Simulation summary

r²SCAN+rVV10 gives the reaction 1/2 O2(g) → O(surface) on initially bare Ru(0001), after adsorbing 23.8 O per nm² (0.76 nm² cell) (remark: this method missed its lab check; a rebuilt layer, which a real surface needn't reach; r2SCAN+rVV10's magnetism here may be an artefact) a coverage-averaged reaction energy, 0 → this coverage of -1.83 eV and a mean ΔE_rxn from 15.9 nm⁻² up to this coverage of -0.59 eV. rev-vdW-DF2//r²SCAN+rVV10 predicts that the reaction OH(surface) + HCl(g) → Cl(surface) + H2O(g) on Si(100)-(2×1), with one OH and one H on each dimer, and every OH on the same side of the row, after replacing 2.5 OH per nm² by Cl (1.18 nm² cell) (remark: r2SCAN+rVV10 missed its lab check on metals) has a coverage-averaged reaction energy, 0 → this coverage of -0.21 eV and a mean ΔE_rxn from 1.7 nm⁻² up to this coverage of -0.18 eV. (RPA+rSE)@PBEsol//r²SCAN+rVV10 predicts that the reaction N(surface) + 3 HCl(g) → 3 Cl(surface) + NH3(g) on rearranged bare β-Si₃N₄(0001) after 3-for-1 replacement of nitrogen by chlorine (1.3 N replaced per nm²) (surface unit cell of 1.50 nm²) (remark: not checked against measurements; a rebuilt layer, which a real surface needn't reach; its edge-sharing tetrahedra may be unusually reactive) has a coverage-averaged reaction energy, 0 → this coverage of -6.95 eV. rev-vdW-DF2//r²SCAN+rVV10 predicts that the reaction O(surface) + 2 HCl(g) → 2 Cl(surface) + H2O(g) on initially bare bixbyite In2O3(111), after replacing 6.8 O per nm² by 2 Cl each (1.78 nm² cell) (remark: not checked against measurements; a rebuilt layer, which a real surface needn't reach) has a coverage-averaged reaction energy, 0 → this coverage of -1.47 eV and a mean ΔE_rxn from 5.1 nm⁻² up to this coverage of -0.76 eV. RPBE//r²SCAN+rVV10 predicts that the reaction F(g) → F(surface) on F/diamond(100), coverage 11.9 F nm⁻², adsorbed on the clean 2×1 reconstruction with symmetric dimers (surface unit cell of 1.01 nm²) (remark: r2SCAN+rVV10 missed its lab check on metals; r2SCAN+rVV10's magnetism here may be an artefact) has a coverage-averaged reaction energy, 0 → this coverage of -4.31 eV. RPBE//r²SCAN+rVV10 predicts that the reaction 1/2 Cl2(g) → Cl(surface) on Cl-adsorbed NiSi(010) (10.6 atoms/nm² on the bare surface, Pnma setting with b shortest) (surface unit cell of 1.13 nm²) (remark: not checked against measurements; a rebuilt layer, which a real surface needn't reach; the starting surface has a lower form) has a coverage-averaged reaction energy, 0 → this coverage of -1.41 eV and a mean ΔE_rxn from 7.1 nm⁻² up to this coverage of -1.01 eV. rev-vdW-DF2//r²SCAN+rVV10 gives the reaction N(surface) + 3/2 F2(g) → 3 F(surface) + 1/2 N2(g) on AlN(10-10), with one F on each top Al and one H on each top N, after replacing 1.1 N per nm² by 3 F each (surface unit cell of 0.93 nm²) (remark: not checked against measurements; a rebuilt layer, which a real surface needn't reach) a coverage-averaged reaction energy, 0 → this coverage of -9.39 eV. rev-vdW-DF2//r²SCAN+rVV10 gives the reaction O(surface) + F2(g) → 2 F(surface) + 1/2 O2(g) on initially pristine α-quartz SiO₂(0001) siloxane surface in which 1.4 oxygen atoms per nm² have each been exchanged for 2 F (surface unit cell of 1.44 nm²) (remark: not checked against measurements) a coverage-averaged reaction energy, 0 → this coverage of -4.66 eV. RPBE//r²SCAN+rVV10 gives the reaction 1/2 Cl2(g) → Cl(surface) on Cl adsorbed on clean RuAl(110), coverage 8.0 nm⁻² (surface unit cell of 1.00 nm²) (remark: r2SCAN+rVV10 missed its lab check; r2SCAN+rVV10's magnetism here may be an artefact) a coverage-averaged reaction energy, 0 → this coverage of -1.70 eV and a mean ΔE_rxn from 4.0 nm⁻² up to this coverage of -1.59 eV. rev-vdW-DF2//r²SCAN+rVV10 predicts that the reaction 1/2 H2(g) → H(surface) on Cu(110) surface carrying 22.3 adsorbed hydrogen atoms per nm², with no termination before adsorption (surface unit cell of 0.72 nm²) (remark: r2SCAN+rVV10 missed its lab check) has a coverage-averaged reaction energy, 0 → this coverage of 0.00 eV and a mean ΔE_rxn from 16.7 nm⁻² up to this coverage of 0.26 eV. HSE06//r²SCAN+rVV10 gives the reaction OH(surface) + HF(g) → F(surface) + H2O(g) on GaN(0001) with 75% of the surface Ga atoms terminated by OH and 25% by H₂O, after replacement of 2.9 OH/nm² with F (surface unit cell of 1.05 nm²) (remark: not checked against measurements; the polar slab has an unscreened field; the starting surface has a lower form) a coverage-averaged reaction energy, 0 → this coverage of -0.37 eV and a mean ΔE_rxn from 1.0 nm⁻² up to this coverage of -0.34 eV. r²SCAN+rVV10 gives the reaction HF(g) → F(surface) + 1/2 H2(g) on initially bare Mo(110), after adsorbing 14.3 F per nm² (0.84 nm² cell) (remark: this method missed its lab check) a coverage-averaged reaction energy, 0 → this coverage of -1.46 eV. r²SCAN+rVV10 predicts that the reaction Cl(g) → Cl(surface) on Pt(110) surface carrying 13.8 adsorbed chlorine atoms per nm², with no termination before adsorption (surface unit cell of 0.87 nm²) (remark: this method missed its lab check; a rebuilt layer, which a real surface needn't reach; its electronic state is in doubt; r2SCAN+rVV10's magnetism here may be an artefact) has a coverage-averaged reaction energy, 0 → this coverage of -2.73 eV. rev-vdW-DF2//r²SCAN+rVV10 gives the reaction H(surface) + HF(g) → F(surface) + H2(g) on 4H-SiC(0001), with one H on each top Si atom, after replacing 9.2 H per nm² by F (0.98 nm² cell) (remark: r2SCAN+rVV10 missed its lab check on metals; a rebuilt layer, which a real surface needn't reach; on the hexagonally stacked one of this polytype's two terraces) a coverage-averaged reaction energy, 0 → this coverage of -1.27 eV and a mean ΔE_rxn from 6.1 nm⁻² up to this coverage of -1.27 eV. r²SCAN+rVV10 gives the reaction HBr(g) → Br(surface) + 1/2 H2(g) on Br adsorbed on clean TiN(100), coverage 16.8 nm⁻² (surface unit cell of 0.71 nm²) (remark: not checked against measurements; a rebuilt layer, which a real surface needn't reach; the slab may be too thin) a coverage-averaged reaction energy, 0 → this coverage of -0.69 eV. rev-vdW-DF2//r²SCAN+rVV10 predicts that the reaction O(surface) + 2 HF(g) → 2 F(surface) + H2O(g) on rearranged bare β-Ga₂O₃(010) after 2-for-1 replacement of oxygen by fluorine (7.3 O replaced per nm²) (surface unit cell of 1.37 nm²) (remark: not checked against measurements; a rebuilt layer, which a real surface needn't reach) has a coverage-averaged reaction energy, 0 → this coverage of -1.61 eV and a mean ΔE_rxn from 5.1 nm⁻² up to this coverage of -1.08 eV. rev-vdW-DF2//r²SCAN+rVV10 predicts that the reaction 1/2 Br2(g) → Br(surface) on Ag(100) surface carrying 18.1 adsorbed bromine atoms per nm², with no termination before adsorption (surface unit cell of 1.33 nm²) (remark: r2SCAN+rVV10 missed its lab check; a rebuilt layer, which a real surface needn't reach) has a coverage-averaged reaction energy, 0 → this coverage of -1.16 eV and a mean ΔE_rxn from 12.0 nm⁻² up to this coverage of -1.03 eV. RPBE//r²SCAN+rVV10 gives the reaction H(g) → H(surface) on originally pristine wurtzite-type ZnO(101̄0) surface carrying 11.9 H adatoms per nm² (surface unit cell of 1.34 nm²) (remark: not checked against measurements) a coverage-averaged reaction energy, 0 → this coverage of -2.46 eV. rev-vdW-DF2//r²SCAN+rVV10 gives the reaction O(surface) + 2 HF(g) → 2 F(surface) + H2O(g) on initially clean monoclinic HfO₂(1̄11) with 5.3 × 10¹⁴ O atoms per cm² replaced, each by 2 F atoms (surface unit cell of 1.31 nm²) (remark: not checked against measurements) a coverage-averaged reaction energy, 0 → this coverage of -1.77 eV and a mean ΔE_rxn from 3.1 nm⁻² up to this coverage of -1.36 eV. RPBE//r²SCAN+rVV10 gives the reaction OH(surface) + 1/2 Cl2(g) → Cl(surface) + 1/2 O2(g) + 1/2 H2(g) on hydroxylated α-Al₂O₃(0001) with 15.3 × 10¹⁴ bridging OH cm⁻², after replacing 5.1 × 10¹⁴ OH cm⁻² by Cl (surface unit cell of 1.37 nm²) (remark: not checked against measurements; a rebuilt layer, which a real surface needn't reach) a coverage-averaged reaction energy, 0 → this coverage of 1.48 eV. r²SCAN+rVV10 predicts that the reaction H(surface) + 1/2 I2(g) → I(surface) + 1/2 H2(g) on Si₀.₅Ge₀.₅(100)-(2×1) with one H per dimer atom, after I substitution of 0.8 H per nm² (surface unit cell of 1.23 nm²) (remark: this method missed its lab check on metals; one random arrangement of the alloy) has a coverage-averaged reaction energy, 0 → this coverage of -1.06 eV. rev-vdW-DF2//r²SCAN+rVV10 gives the reaction Cl(g) → Cl(surface) on Cl adsorbed on clean GaAs(110), coverage 11.8 nm⁻² (surface unit cell of 1.35 nm²) (remark: r2SCAN+rVV10 missed its lab check on metals; a rebuilt layer, which a real surface needn't reach) a coverage-averaged reaction energy, 0 → this coverage of -2.92 eV. RPBE//r²SCAN+rVV10 gives the reaction 1/2 Cl2(g) → Cl(surface) on Al(110) surface carrying 4.4 adsorbed chlorine atoms per nm², with no termination before adsorption (surface unit cell of 0.90 nm²) (remark: r2SCAN+rVV10 missed its lab check) a coverage-averaged reaction energy, 0 → this coverage of -2.06 eV and a mean ΔE_rxn from 2.2 nm⁻² up to this coverage of -1.97 eV. rev-vdW-DF2//r²SCAN+rVV10 gives the reaction HF(g) → F(surface) + 1/2 H2(g) on initially clean Ge(100)-p(2×2) with buckled dimers after adsorption of 1.6 F atoms per nm² (surface unit cell of 1.28 nm²) (remark: r2SCAN+rVV10 missed its lab check on metals) a coverage-averaged reaction energy, 0 → this coverage of -0.83 eV. RPBE//r²SCAN+rVV10 predicts that the reaction O(surface) + Cl2(g) → 2 Cl(surface) + 1/2 O2(g) on initially bare a-InGaZnO₄ after replacement of 3.4 O/nm² with Cl (2 Cl per O replaced) (surface unit cell of 1.16 nm²) (remark: not checked against measurements; a rebuilt layer, which a real surface needn't reach; one patch of a glass that a learned potential made) has a coverage-averaged reaction energy, 0 → this coverage of -1.13 eV. RPA@PBEsol//r²SCAN+rVV10 predicts that the reaction 1/2 H2(g) → H(surface) on initially bare InP(110), after adsorbing 16.3 H per nm² (1.47 nm² cell) (remark: r2SCAN+rVV10 missed its lab check on metals; a rebuilt layer, which a real surface needn't reach) has a coverage-averaged reaction energy, 0 → this coverage of 0.08 eV. r²SCAN+rVV10 gives the reaction O(surface) + 2 HF(g) → 2 F(surface) + H2O(g) on formerly bare MgO(100) after exchanging 0.7 O per nm² for F at 2 F per O (surface unit cell of 1.41 nm²) (remark: not checked against measurements) a coverage-averaged reaction energy, 0 → this coverage of -1.49 eV. r²SCAN+rVV10 predicts that the reaction OH(surface) + 1/2 Cl2(g) → Cl(surface) + 1/2 O2(g) + 1/2 H2(g) on rearranged form of hydroxylated hexagonal La2O3(0001), with OH, after replacing 2.5 OH per nm² by Cl (1.20 nm² cell) (remark: not checked against measurements) has a coverage-averaged reaction energy, 0 → this coverage of 0.41 eV.